Calculated properties

Compound & Symmetry & Theory & Result \\
\hline
Na2LiPuBr6 & R3 & r2SCAN+rVV10 & energy separation to the next valence band of the same spin 0.20 eV; depth of the opposite-spin valence-band top below the VBM 1.76 eV \\
Ca6Rh5O15 & R32 & r2SCAN & energy separation to the next valence band of the same spin 0.15 eV \\
SrBiPuO6 & P-31c & r2SCAN & energy separation to the next valence band of the same spin 0.00 eV \\
CsCr3Se3 & P63/m & r2SCAN & energy separation to the next valence band of the same spin 0.05 eV \\
PaNF & R-3m & r2SCAN & energy separation to the next valence band of the same spin 2.50 eV \\
MgNb4VO12 & P1 & r2SCAN+U & energy separation to the next valence band of the same spin 0.02 eV \\
KEu2Si4O10F & P21/c & r2SCAN & energy separation to the next valence band of the same spin 0.00 eV \\
Na3Ca2ReO6 & C2/m & r2SCAN & energy separation to the next valence band of the same spin 0.00 eV \\
CrCmOS2 & C2/m & r2SCAN & energy separation to the next valence band of the same spin 0.65 eV \\
TlPtH2Cl8 & C2/m & r2SCAN+rVV10 & energy separation to the next valence band of the same spin 0.24 eV \\
Rb2WI2Br4 & I4/mmm & r2SCAN+U+rVV10 & energy separation to the next valence band of the same spin 0.00 eV \\
Sr5FeMo4O15 & P1 & r2SCAN+U & energy separation to the next valence band of the same spin 0.04 eV \\
CuCd2(PO4)2 & P-1 & r2SCAN & energy separation to the next valence band of the same spin 0.48 eV \\
Na2ScTiS4 & P2/m & r2SCAN & energy separation to the next valence band of the same spin 1.73 eV \\
Na6VF8 & Fm-3m & r2SCAN+U & energy separation to the next valence band of the same spin 0.00 eV \\
Li2MgHgF8 & Cmmm & r2SCAN & energy separation to the next valence band of the same spin 0.00 eV \\
Tl2MnBr4Cl2 & I4/mmm & r2SCAN+U+rVV10 & energy separation to the next valence band of the same spin 0.07 eV \\
Rb3USn2S6 & C2/m & r2SCAN+rVV10 & energy separation to the next valence band of the same spin 0.12 eV \\
CeYPdSe3 & Cmcm & r2SCAN & energy separation to the next valence band of the same spin 0.13 eV \\
NiGaAlO4 & Imma & r2SCAN+U & energy separation to the next valence band of the same spin 0.13 eV \\
MnPtTiO6 & P-31c & r2SCAN+U & energy separation to the next valence band of the same spin 0.00 eV \\
Cs4PtP2 & R-3m & r2SCAN+rVV10 & energy separation to the next valence band of the same spin 0.04 eV \\
BaTiRuO6 & P312 & r2SCAN & energy separation to the next valence band of the same spin 0.24 eV \\
Rb2CaPu3O12 & C2 & r2SCAN & energy separation to the next valence band of the same spin 0.57 eV \\